First-principles data

restructured amorphous Si₃N₄ with fluorine and NH, one impact of a neutral 25 eV Ne atom, normal incidence, impact parameter 1.77 Å to H (0.7 Å above the top) and 1.30 Å to N (at the top), slab at 0 K, at the instant of peak force on the projectile by r2SCAN (remark: not checked against measurements; one trajectory, not a mean; a learned potential made the glass) → E_pot − E_pot(slab at rest, projectile at ∞) 12.88 eV
initially bare monoclinic HfO2(-111), after adding 10.7 HF per nm², one impact of a neutral 25 eV Ar atom, incident along the normal, aimed at a point 0.1 Å from the highest Hf atom, on a line that passes 1.08 Å from F 1.5 Å above the top and 1.79 Å from F 0.9 Å above the top, slab at 0 K, at the moment of the greatest force on the projectile by r2SCAN (remark: not checked against measurements; one trajectory, not a mean) → E_pot − E_pot(slab at rest, projectile at ∞) 11.59 eV
surface obtained by adding 13.5 F atoms per nm² to pristine Si(100) with tilted dimers in p(2×2) order, one impact of a neutral 25 eV H atom, normal incidence (θ = 0°), target point 0.1 Å from the highest Si atom, passing 1.30 Å from F 0.8 Å above the top and 1.50 Å from F 0.6 Å above the top, slab held at 0 K, at F_max on the projectile by r2SCAN (remark: not checked against measurements; the pseudopotentials make the closest collision's repulsion too low; one trajectory, not a mean) → E_pot − E_pot(slab at rest, projectile at ∞) 24.22 eV